First-principles data

We ran r2SCAN meta-GGA on Al<sub>3</sub>Co<sub>5</sub> (Cmmm) and found that its √⟨v_F²⟩ is 6.79 10⁵ m/s, its a-axis plasma energy ħω_p is 4.68 eV, its ħω_p,b is 4.34 eV and its Drude plasma frequency for E ∥ c is 4.97 eV. When Al<sub>3</sub>LaGe<sub>3</sub> (P6<sub>3</sub>/mmc) is calculated with r2SCAN meta-GGA, the √⟨v_F²⟩ is 3.93 10⁵ m/s, the a-axis plasma energy ħω_p is 1.25 eV, the ħω_p,b is 1.25 eV and the Drude plasma frequency for E ∥ c is 1.44 eV. We ran r2SCAN meta-GGA on W5Mo4 (I4/mmm) and found that its √⟨v_F²⟩ is 8.59 10⁵ m/s, its a-axis plasma energy ħω_p is 7.18 eV, its ħω_p,b is 7.18 eV and its Drude plasma frequency for E ∥ c is 7.59 eV. We ran r2SCAN meta-GGA on CuCo<sub>8</sub>Hf<sub>3</sub> (Cmcm) and found that its √⟨v_F²⟩ is 2.18 10⁵ m/s, its a-axis plasma energy ħω_p is 2.64 eV, its ħω_p,b is 2.15 eV and its Drude plasma frequency for E ∥ c is 2.80 eV. When UIr2 (Fd-3m) is calculated with r2SCAN meta-GGA, the √⟨v_F²⟩ is 2.47 10⁵ m/s, the a-axis plasma energy ħω_p is 3.47 eV, the ħω_p,b is 3.47 eV and the Drude plasma frequency for E ∥ c is 3.47 eV. We ran r2SCAN meta-GGA on dinickel silicide (P-62m) and found that its √⟨v_F²⟩ is 4.68 10⁵ m/s, its a-axis plasma energy ħω_p is 3.57 eV, its ħω_p,b is 3.57 eV and its Drude plasma frequency for E ∥ c is 4.80 eV. We ran r2SCAN meta-GGA on DyCuPb (P63mc) and found that its √⟨v_F²⟩ is 5.42 10⁵ m/s, its a-axis plasma energy ħω_p is 2.29 eV, its ħω_p,b is 2.29 eV and its Drude plasma frequency for E ∥ c is 1.36 eV. When Co<sub>4</sub>Fe<sub>5</sub> (I4/mmm) is calculated with r2SCAN meta-GGA, the √⟨v_F²⟩ is 7.77 10⁵ m/s, the a-axis plasma energy ħω_p is 6.74 eV, the ħω_p,b is 6.74 eV and the Drude plasma frequency for E ∥ c is 6.38 eV.